DFT results

| Formula | Symmetry | Case | Theory | Surface energy γ [J/m²] |
|---|---|---|---|---|
| monoclinic Cs2BaSn2S4 (010) | C2/m | 8.3 Å film | DFT-r2SCAN | 0.2 |